First-principles data

Calculations on the reaction MoCp2H2 → MoH(C5H5)2* + H* (MoCp2H2 = bis(cyclopentadienyl)dihydridomolybdenum) at a full inhibitor layer of acetic acid (bound by AcOH → C2H3O* + O* + ½ H2; 3.9 per nm²) on clean molybdenum (110) surface (1.54 nm² supercell) with r2SCAN+rVV10 (remark: a spectator ligand has slipped on or left its metal) yield a Bader charge of the reacting H atom at the transition state of -0.43 e.